{"compound": "Ta₂PdS₆", "space_group": "C2/m, #12", "system": "Ir-on-Ta substitution, 1 in every 6 substituted", "method": "HSE06+D3(BJ)", "remark": "doubtful: the average over energy may be far from the value at the Fermi level itself, and can even change the other way", "density of states within about 0.4 eV of the Fermi level [states/eV per atom]": 0.036}
{"compound": "ScMnSi", "system": "(100) film, about 8 Å thick (on the ordered crystal's own axes)", "method": "rVV10", "calculated band gap [eV]": 0.00}
{"compound": "InGeTe₃", "space_group": "P3̄1m, #162", "system": "two-dimensional crystal, number of layers: 2", "method": "rVV10", "remark": "doubtful", "hole mass (harmonic mean over directions) [m_e]": 0.195}
{"compound": "Y₃NiIn₂Ga₃(101̄0) slab", "space_group": "P6̄2m, #189", "system": "18.4 Å thick film", "method": "HSE06", "calculated band gap [eV]": 0.00}
{"compound": "Sc₄PtCu₂Al", "space_group": "R3̄m, #166", "method": "r²SCAN", "volume [Å³ per atom]": 17.8}
{"compound": "alpha-Sr₂CuB₂O₆", "method": "DSH", "remark": "doubtful", "calculated widest gap near the Fermi level [eV]": 7.096}
{"compound": "Ti4WCo3", "space_group": "P4/mmm", "system": "(110) surface, 6.4 Å film", "method": "PBEsol", "work function [eV]": 4.41}
{"compound": "MgBe3C4N8", "space_group": "I222", "method": "r²SCAN", "energy of mixing from BeCN2 and MgCN2 in the I-4m2 structure [meV/atom]": -5.336}